First-principles data

We ran GGA-PBEsol on GaAl2N3 in Cm (Cm atomic arrangement with 39% mixed pairs) and found that its relative energy taking the Cm atomic ordering with 44% unlike-species pairs as zero is -0.790 meV/atom.

We ran PBE+D3(BJ) on Ga3PAs2 in Cm (remark: doubtful: it includes the strain energy of another functional's geometry) and found that its relative energy taking the Cm atomic ordering with 44% unlike-species pairs as zero is 0.817 meV/atom.

We ran PBE+D3(BJ) on CdZn2Te3 in Cm (Cm order with 39% unlike pairs) (remark: doubtful: it includes the strain energy of another functional's geometry) and found that its relative energy taking the Cm atomic ordering with 44% unlike-species pairs as zero is -2.254 meV/atom.

We ran LAK on InGa2Sb3 in Cm (Cm atomic arrangement with 50% mixed pairs) (remark: doubtful: it includes the strain energy of another functional's geometry) and found that its relative energy taking the Cm atomic ordering with 44% unlike-species pairs as zero is -5.435 meV/atom.

When AlGaAs2 in Cm (Cm order with 56% unlike pairs) is calculated with PBEsol+D3(BJ) (remark: doubtful: it includes the strain energy of another functional's geometry), the relative energy taking the Cm atomic ordering with 44% unlike-species pairs as zero is 0.562 meV/atom.

We ran PET-OMAD-S (machine-learned potential) on Cd2SSe in Cm and found that its relative energy taking the Cm atomic ordering with 44% unlike-species pairs as zero is 1.562 meV/atom.

We ran AM05 on In3As2Sb in Cm (Cm atomic arrangement with 50% mixed pairs) (remark: doubtful: it includes the strain energy of another functional's geometry) and found that its relative energy taking the Cm atomic ordering with 44% unlike-species pairs as zero is -3.784 meV/atom.

When SnSi2Ge3 in Cm is calculated with r2SCAN meta-GGA (remark: doubtful: it includes the strain energy of another functional's geometry), the relative energy taking the Cm atomic ordering with 44% unlike-species pairs as zero is 4.606 meV/atom.

We ran GFN1-xTB (tight binding) on GaAlP2 in Cm and found that its relative energy taking the Cm atomic ordering with 44% unlike-species pairs as zero is -4.580 meV/atom.